DFT results

[TeOF4(OH)]⁻(aq), octahedrally coordinated, singlet spin state; B3LYP-D4/C-PCM with no outer waters; shortest Te–F bond length: 1.943 Å; longest Te–F bond: 1.953 Å; r(Te-oxo): 1.828 Å; Te–OH bond length: 1.952 Å